DFT results

PBEsol gives Fe3Co3Pt2 in Fmmm (-1.5% biaxial strain in the (010) plane) a longest distance from Fe to its first shell of neighbours of 2.581 Å and a strain normal to the (010) plane of 1.757 %.
r²SCAN+rVV10 gives FeGe2F6 in P-1 (-2% biaxial strain in the (001) plane) a longest distance from Fe to its first shell of neighbours of 2.081 Å.
r2SCAN gives Fe10CoPd in C2/m (+1% uniaxial strain along [010]) a longest distance from Fe to its first shell of neighbours of 3.007 Å and a mean transverse strain of -0.376 %.
PBEsol predicts that tetragonal Fe5Ga4Mn in P4/mmm (sheared by +1.12% between the [100] and [001] axes) (remark: doubtful) has a longest distance from Fe to its first shell of neighbours of 2.932 Å.
PBEsol predicts that monoclinic Co3FeMnNi2Pt in P2/m (biaxially strained by +2.4% in the (001) plane) has a longest distance from Fe to its first shell of neighbours of 2.593 Å and a strain normal to the (001) plane of -1.463 %.
PBEsol predicts that monoclinic Fe2Ni5Pd2 in C2/m (biaxially strained by -1.5% in the (010) plane) has a longest distance from Fe to its first shell of neighbours of 2.690 Å and a strain normal to the (010) plane of 1.940 %.
r2SCAN predicts that Fe2CoAl2Ga2 in Fmmm (-1.5% biaxial strain in the (001) plane) has a longest distance from Fe to its first shell of neighbours of 2.447 Å and a strain normal to the (001) plane of 0.871 %.
r2SCAN gives monoclinic Fe2N3NaSr2 in C2/c (-1.5% axial strain in the [100] direction) a longest distance from Fe to its first shell of neighbours of 1.932 Å and a mean transverse strain of 0.482 %.
PBEsol gives orthorhombic CoFe3Ni2Pt2 in Pmmm (+0.75% axial strain in the [100] direction) a longest distance from Fe to its first shell of neighbours of 2.596 Å and a mean transverse strain of -0.275 %.
PBEsol gives triclinic Co3FePd in P-1 (+1% axial strain in the [010] direction) a longest distance from Fe to its first shell of neighbours of 2.668 Å and a mean transverse strain of -0.323 %.